Computed values

r²SCAN gives YCoSi2 (Cmcm) a formation enthalpy of -0.69 eV atom⁻¹.
r²SCAN gives K2Ba2S3 (I213) a formation enthalpy of -1.86 eV atom⁻¹.
r²SCAN+rVV10 gives CaRbSb (No. 129) a formation enthalpy of -0.99 eV atom⁻¹.
HSEsol gives Cs2AgBi (Cmcm) a formation enthalpy of -0.39 eV atom⁻¹.
r²SCAN predicts that HfNa₂F₆ (No. 70) has a formation enthalpy of -3.63 eV atom⁻¹.
PBE predicts that GaCo₂Li (No. 225) has a formation enthalpy of -0.04 eV atom⁻¹.
r²SCAN+rVV10 predicts that V₃ScO₆ (No. 146) has a formation enthalpy of -2.97 eV atom⁻¹.
PBE predicts that SnSrTe₂ (No. 19) has a formation enthalpy of -1.00 eV atom⁻¹.
r²SCAN+rVV10 predicts that VLaS₃ (No. 62) has a formation enthalpy of -1.91 eV atom⁻¹.
r²SCAN predicts that Lu3SbF12 (R3) has a formation enthalpy of -3.81 eV atom⁻¹.
r²SCAN+rVV10 predicts that ScHo₃S₆ (No. 146) has a formation enthalpy of -2.34 eV atom⁻¹.
r²SCAN predicts that Cd₂Rh₂Eu (No. 139) has a formation enthalpy of -0.26 eV atom⁻¹.
r²SCAN gives NdRbTe₄ (No. 125) a formation enthalpy of -1.15 eV atom⁻¹.
r²SCAN predicts that Cu₃Mn₃AsP₂ (No. 189) has a formation enthalpy of -0.30 eV atom⁻¹.
r²SCAN predicts that Cu₂Mn₂BaAs₃ (No. 115) has a formation enthalpy of -0.58 eV atom⁻¹.
r²SCAN gives Li₃N₄ (No. 139) a formation enthalpy of -0.23 eV atom⁻¹.